{"compound": "orthorhombic MnO2", "space_group": "Pnnm, #58", "method": "OFR2", "total magnetic moment per atom [Bohr magnetons per atom]": 0.00}